Q: What does RPBE give for an unsaturated bond on a Ga atom bonded to three N atoms, close to the interface of SiO2 on the polar faces of Al0.25Ga0.75N (0.6 Å into the Al0.25Ga0.75N from interface 1, the metal face, (0001), of Al0.25Ga0.75N against SiO2, total charge 0, reaction: Ga• + HF → Ga-F + H) (remark: one path at one site in one model; not checked against measurements)?
A: The ΔE_rxn (separated reactants → separated products) is 1.08 eV.

Task: estimate the r2SCAN+rVV10 result for a dangling bond on a Si atom with two Si-Ge bonds and one Si-Si bond near the interface of a HfO2/SiO2 gate stack on Si0.75Ge0.25(001) pseudomorphically strained to Si (0.6 Å into the Si0.75Ge0.25 from interface 4, the lower (001) face of Si0.75Ge0.25 against SiO2, total charge 0, reaction: Si• + HF → Si-F + H) (remark: one path at one site in one model; not checked against measurements).
Answer: ΔE_rxn (separated reactants → separated products) 0.39 eV

Task: estimate the RPBE result for a Si dangling bond (backed by three Si, a centre of the Pb family) near the interface of interface model 4 of SiO2 on Si(001) (1.3 Å into the Si from interface 1, total charge 0, reaction: Si• + H2 → Si-H + H) (remark: one path at one site in one model; the same calculation in HSE06 missed its lab check).
Answer: ΔE_rxn (separated reactants → separated products) 1.33 eV

Q: What does r2SCAN+rVV10 give for a Si DB backed by three Si atoms near the Si(001)/Si2N2O interface (1.0 Å into the Si from interface 2, total charge 0, reaction: Si• + HF → Si-F + H) (remark: one path at one site in one model; not checked against measurements)?
A: The ΔE_rxn (separated reactants → separated products) is 0.41 eV.

Task: estimate the r²SCAN result for a N3≡Si• dangling bond near the Si3N4/GaN(1-100) interface (5.0 Å into the amorphous Si3N4 from interface 2, total charge 0, reaction: Si• + H2 → Si-H + H) (remark: one path at one site in one model; an end point may not be fully relaxed; the bonds that change differ from those named; not checked against measurements).
Answer: ΔE_rxn (separated reactants → separated products) 0.90 eV

Q: What does LC-ωPBE give for a Ge dangling bond (backed by two Si and one Ge) near the interface of SiO2 on relaxed Si0.25Ge0.75(001) (0.9 Å into the Si0.25Ge0.75 from interface 1, total charge 0, reaction: Ge• + H2 → Ge-H + H) (remark: one path at one site in one model; the same calculation in HSE06 missed its lab check)?
A: The ΔE_rxn (separated reactants → separated products) is 1.13 eV.

Task: estimate the r²SCAN result for an As DB (AsGaIn back-bonded) near Al2O3/In0.5Ga0.5As(001) with As termination (1.4 Å into the In0.5Ga0.5As from interface 2, the lower As-terminated (001) face of In0.5Ga0.5As against Al2O3, total charge 0, reaction: As-H + HF → As-F + H2) (remark: one path at one site in one model; not checked against measurements).
Answer: ΔE_rxn (separated reactants → separated products) 0.21 eV

Task: estimate the LC-ωPBE result for near-interface trivalent silicon (two Si back bonds, one O back bond), Al2O3 on Si(001) (0.6 Å into the Si from interface 2, the lower (001) face of Si against Al2O3, total charge 0, reaction: Si• + HF → Si-F + H) (remark: one path at one site in one model; an end point may not be fully relaxed; not checked against measurements).
Answer: ΔE_rxn (separated reactants → separated products) -0.28 eV